First-principles data

We ran DFT (r2SCAN) on CsAgAc2F8 (space group P2/m) and found that its mean atomic volume is 19.6 Å³/atom.
When Mg2Ir3Zn3 (space group Amm2) is calculated with DFT (r2SCAN), the mean atomic volume is 14.9 Å³/atom.